Task: estimate the EAM (force field) result for AgCoTi4 (P4/mmm, no. 123) (remark: doubtful: it relaxed to a cell whose proportions differ from the given one's by over 8%).
Answer: incompressibility 107 GPa

Task: estimate the PET-OMat-S (machine-learned potential) result for Rh2ZnNiBi8 (I4/mmm).
Answer: incompressibility 63 GPa